Computed values

We ran OFR2 on SnPt<sub>7</sub>Al<sub>4</sub> [Cm, No. 8] (middle pair) (remark: doubtful: it includes the strain energy of another functional's geometry) and found that its pair association energy (negative favors association) is 0.170 eV.

We ran r2SCAN on Mn<sub>7</sub>RuN<sub>8</sub> [P4/mmm, No. 123] (far pair) (remark: not the ground state; doubtful) and found that its pair association energy (negative favors association) is 0.284 eV.

We ran PBEsol on Hf<sub>7</sub>TiIr<sub>4</sub> [Imma, No. 74] (middle pair) (remark: doubtful: the cells may differ in a second way, such as a distortion that only some of them made, so their differences needn't come from the stated change) and found that its pair association energy (negative favors association) is -0.066 eV.

When W<sub>9</sub>Tl<sub>2</sub>Si<sub>16</sub> [C2, No. 5] (middle pair) is calculated with HSE06 (remark: doubtful: it includes the strain energy of another functional's geometry), the pair association energy (negative favors association) is -0.487 eV.

We ran r2SCAN on PdPt<sub>11</sub>Te<sub>6</sub> [Cm, No. 8] (middle pair) (remark: doubtful: the cells may differ in a second way, such as a distortion that only some of them made, so their differences needn't come from the stated change) and found that its pair association energy (negative favors association) is 0.246 eV.

We ran PET-OMAD-S (machine-learned potential) on Bi<sub>2</sub>Si<sub>3</sub>O<sub>8</sub>Br [P1, No. 1] (middle pair) and found that its pair association energy (negative favors association) is -1.451 eV.

When NaGa5S9 [P1] (middle pair) is calculated with MS0 (remark: doubtful: it includes the strain energy of another functional's geometry), the pair association energy (negative favors association) is 0.273 eV.

When In7GaGeP7 [P1] (close pair) is calculated with r2SCAN, the pair association energy (negative favors association) is -0.433 eV.

We ran HSE06 on Mo<sub>4</sub>MgAl<sub>19</sub> [C2, No. 5] (far pair) (remark: doubtful: it includes the strain energy of another functional's geometry) and found that its pair association energy (negative favors association) is 0.104 eV.

We ran r²SCAN+rVV10 on Sc<sub>6</sub>FeRu<sub>8</sub>Sn<sub>3</sub> [Cm, No. 8] (middle pair) (remark: doubtful: it includes the strain energy of another functional's geometry) and found that its pair association energy (negative favors association) is 0.026 eV.

We ran LAK on Fr<sub>5</sub>RbH<sub>2</sub>Cl<sub>4</sub> [Cm, No. 8] (close pair) (remark: doubtful: it includes the strain energy of another functional's geometry) and found that its pair association energy (negative favors association) is -0.022 eV.

We ran optB88-vdW on Cd<sub>4</sub>Zn<sub>3</sub>SeS<sub>6</sub> [C2, No. 5] (middle pair) (remark: doubtful: it includes the strain energy of another functional's geometry) and found that its pair association energy (negative favors association) is 0.005 eV.

We ran r²SCAN+rVV10 on Ba6Ni2SiO7 [P1] (middle pair) (remark: doubtful: it includes the strain energy of another functional's geometry) and found that its pair association energy (negative favors association) is -1.532 eV.

When Ir<sub>14</sub>PtAl<sub>3</sub> [Pm, No. 6] (close pair) is calculated with SG4 (remark: doubtful: it includes the strain energy of another functional's geometry), the pair association energy (negative favors association) is 0.164 eV.

When Mg<sub>9</sub>CdAu<sub>6</sub> [P-6, No. 174] (close pair) is calculated with optB88-vdW (remark: doubtful: it includes the strain energy of another functional's geometry), the pair association energy (negative favors association) is 0.082 eV.

When Sc4B7C [Cmmm] (close pair) is calculated with r2SCAN (remark: doubtful), the pair association energy (negative favors association) is 0.542 eV.

When Sr<sub>4</sub>Mg<sub>2</sub>In<sub>6</sub>Al<sub>7</sub>Cd [C2, No. 5] (close pair) is calculated with optB88-vdW (remark: doubtful: it includes the strain energy of another functional's geometry), the pair association energy (negative favors association) is 0.053 eV.

When Sc<sub>8</sub>Se<sub>7</sub>N [Fmmm, No. 69] (close pair) is calculated with PBEsol (remark: doubtful), the pair association energy (negative favors association) is -0.049 eV.

When Ti<sub>8</sub>PbO<sub>9</sub> [R3m, No. 160] (close pair) is calculated with r²SCAN+SOC (remark: doubtful: it includes the strain energy of another functional's geometry), the pair association energy (negative favors association) is 0.067 eV.

When Ba7LaBi2Se4 [P1] (middle pair) is calculated with r²SCAN+SOC (remark: doubtful: it includes the strain energy of another functional's geometry), the pair association energy (negative favors association) is -0.122 eV.

We ran SevenNet-l3i5 (machine-learned potential) on Mg2Zn5FeSe4Te4 [Cm] (close pair) (remark: doubtful: the cells may differ in a second way, such as a distortion that only some of them made, so their differences needn't come from the stated change) and found that its pair association energy (negative favors association) is -0.017 eV.

We ran HSE06+D3(BJ) on Se<sub>18</sub>S<sub>8</sub>I [P1, No. 1] (close pair) (remark: doubtful: it includes the strain energy of another functional's geometry) and found that its pair association energy (negative favors association) is -1.158 eV.

When Pt<sub>3</sub>BSi<sub>8</sub>P<sub>6</sub> [P1, No. 1] (close pair) is calculated with r²SCAN+rVV10 (remark: doubtful), the pair association energy (negative favors association) is 0.041 eV.

When In3TiGa5Sb9 [Cc] (far pair) is calculated with optPBE-vdW (remark: doubtful: it includes the strain energy of another functional's geometry), the pair association energy (negative favors association) is 0.061 eV.